formula & system & functional & kinetic energy of the GeF2 along the normal (at 20.8 fs) [eV] & kinetic energy of the GeF2 along the normal (at 43.3 fs) [eV] & kinetic energy of the GeF2 along the normal (at 76.3 fs) [eV] & kinetic energy of the GeF2 along the normal (at 142.3 fs) [eV] & kinetic energy of the GeF2 along the normal (at 239.8 fs) [eV] & kinetic energy of the GeF2 along the normal (at 314.8 fs) [eV] \\
\hline
p(2×2)-reconstructed Ge(100) slab (initially adsorbate-free, tilted dimers) with HF added at an areal density of 6.3 nm⁻² & recoil ejection of GeF2 from the surface, one run with GeF$_{2}$ recoiling as a unit at an initial 3.928 eV along the outward normal, bound to the surface by 2 Ge–Ge bonds, its Ge starting 3.38 Å below the uppermost atom, 1.28 nm² supercell at 0 K & r2SCAN molecular dynamics & 3.25 & 2.04 & 0.81 & 0.14 & 0.23 & 0.26 \\